With SevenNet-l3i5 (machine-learned potential), we obtain for a neutral native Sn interstitial in Sr2Pd3InSn4 [#115] (30 atoms per supercell, pure elements as reference) a formation energy of 0.7 eV.
Calculations on a neutral W-on-Mo antisite in Nb2W3Mo2 [#166] (28 atoms per supercell, pure elements as reference) with SevenNet-0 (machine-learned potential) yield a formation energy of 0.0 eV.
With hybrid DFT (HSE06), we obtain for a neutral Zn vacancy defect (site 3 of 5) in Mg3Zn5S8 [#156] (48 atoms per supercell, pure elements as reference) (remark: doubtful: it includes the strain energy of another functional's geometry) a formation energy of 5.7 eV.
With SCAN+rVV10, we obtain for neutral interstitial H in Sc4CSb2 [#139] (35 atoms per supercell, pure elements as reference) (remark: doubtful: it includes the strain energy of another functional's geometry) a formation energy of 0.2 eV.
Calculations on a neutral Mg-on-Nb antisite in MgNbZn2 [#123] (32 atoms per supercell, pure elements as reference) with DFT (PBEsol) yield a formation energy of 0.3 eV.
Calculations on a neutral As vacancy defect in Pd5AuAs [#123] (28 atoms per supercell, pure elements as reference) with PET-OMAD-S (machine-learned potential) yield a formation energy of 3.3 eV.
Calculations on a neutral Cr-on-Mo antisite in V4MoCr3 [Pmmm] (32-atom cell, from the pure elements) with hybrid DFT (HSE06) (remark: doubtful: it includes the strain energy of another functional's geometry) yield a formation energy of 1.2 eV.
Calculations on a neutral Te vacancy defect (7-fold site) in Cs2BaSn2Te4 [#12] (27 atoms per supercell, pure elements as reference) with hybrid DFT (HSE06) yield a formation energy of 2.2 eV.
With r2SCAN+SOC, we obtain for a neutral native Pb interstitial in Pb7S5Se2 [#2] (28 atoms per supercell, pure elements as reference) (remark: doubtful: it includes the strain energy of another functional's geometry) a formation energy of 2.3 eV.
With MACE-MPA-0 (machine-learned potential), we obtain for a neutral native Sc interstitial in Sc2S3 (scandium(III) sulfide) [#148] (S-rich case, periodic cell with 30 atoms) a formation energy of 2.6 eV.
Calculations on a neutral O vacancy defect (site 1 of 2) in MgZnO2 [#26] (32 atoms per supercell, pure elements as reference) with DFT (LDA) (remark: doubtful: it includes the strain energy of another functional's geometry) yield a formation energy of 5.4 eV.
With SevenNet-0 (machine-learned potential), we obtain for a neutral Al vacancy defect in Fe3AlN4 [#160] (32 atoms per supercell, pure elements as reference) a formation energy of 3.8 eV.
Calculations on a neutral Pt-on-Ge antisite in Pt4GeSi [#123] (24 atoms per supercell, pure elements as reference) with DFT (PBEsol) yield a formation energy of 2.4 eV.
Calculations on a neutral Cd vacancy defect (next to 2 S and 2 Se) in Pb2Cd2SSe3 [#1] (32 atoms per supercell, pure elements as reference) with SevenNet-0 (machine-learned potential) yield a formation energy of 2.0 eV.
With r2SCAN+SOC, we obtain for a neutral In vacancy defect in MgTiPdIn [#99] (32 atoms per supercell, pure elements as reference) (remark: doubtful: it includes the strain energy of another functional's geometry) a formation energy of 1.6 eV.
With DFT (r2SCAN), we obtain for a neutral Fe vacancy defect in LaFe4Al8 [#139] (26 atoms per supercell, pure elements as reference) a formation energy of 1.8 eV.